Calculated properties

GeMoCSn (P3m1) by PBE → calculated density 6.652 g/cm^3, mean nearest-neighbour (NN) spacing 2.175 angstrom, length of lattice vector a 3.478 angstrom, cell length c 7.130 angstrom, average distance from the Mo site to the atoms in its nearest-neighbour shell 1.998 angstrom
rock-salt vanadium monoxide (Fm-3m), (110) in-plane biaxial strain of +1.5% by PBEsol → calculated density 6.008 g/cm^3, mean nearest-neighbour (NN) spacing 2.084 angstrom, minimum first-shell coordination distance d_min of V 2.084 angstrom, distance from V to its farthest first-shell neighbor 2.127 angstrom, ε⊥ (normal to the (110) plane) -2.388 %; vs measured: unstrained VO (Fm-3m): density 5.758 g/cm³